According to MACE-MPA-0 (machine-learned potential), HgCdMg$_{2}$Se$_{4}$ (Cm) has a ΔH$_{f}$ of -0.83 eV/atom.
At the r²SCAN level, Sn$_{3}$GeSi$_{2}$ (Cm) shows a ΔH$_{f}$ of 0.12 eV/atom.
At the SevenNet-0 (machine-learned potential) level, Cu$_{2}$Pd$_{3}$ (P4/mmm) shows a ΔH$_{f}$ of -0.11 eV/atom.
According to r²SCAN, Hg4Mg8Te7SSe4 (P3m1) (remark: doubtful: it includes the strain energy of another functional's geometry) has a ΔH$_{f}$ of -0.84 eV/atom.